Computed values

When neutral V_S in AgAuS (P2₁/m) (36-atom cell) is calculated with evGW0@r²SCAN, the calculated widest gap near the Fermi level is 1.013 eV and the calculated gap between filled and empty levels is 1.013 eV.

We ran HSE on TiMo₂AlC₂ (P6₃/mmc) (remark: doubtful: it includes the strain energy of another functional's geometry) and found that its energy of formation is -0.54 eV/atom.

When In_Cd (site 1 of 2) in Cd₂Zn₂Se₃Te (R3m) (1 in 8) is calculated with r²SCAN, the calculated widest gap near the Fermi level is 0.648 eV and the calculated gap between filled and empty levels is 0.000 eV.

When Co substituting for Mn (site 1 of 4) in Mn (I-43m) (1 in 29) is calculated with GGA-PBEsol (remark: doubtful), the density of states within about 0.4 eV of the Fermi level is 1.291 states/eV per atom, the net spin moment of the cell is 5.57 μB and the largest spin moment on one atom is 1.629 μB.

When Ta_Pb in Mg₂PbMnO₆ (R3) (1 in 4) is calculated with r²SCAN, the lattice constant a is 5.168 Å, the lattice constant c is 13.87 Å, the mean distance from the doped site to its 6 nearest neighbours is 2.008 Å and the change in volume per atom is -0.518 %.

We ran PET-OMat-S (machine-learned potential) on Mo₂CoNiSi₂ (R3m) and found that its shear modulus (Hill average) is 45.89 GPa, its Young's modulus (Hill average) is 126.8 GPa, its elastic constant C11 is 235.0 GPa, its elastic constant C12 is 151.6 GPa, its elastic constant C13 is 148.4 GPa and its elastic constant C33 is 237.2 GPa.

When the BaZnInGa₂ (010) surface (Imm2) (11.3 Å film) is calculated with r²SCAN+SOC, the work function is 3.55 eV.

We ran GGA-PBEsol on Cd₄ZnS₅ (I-4) and found that its volume is 23.6 Å³/atom.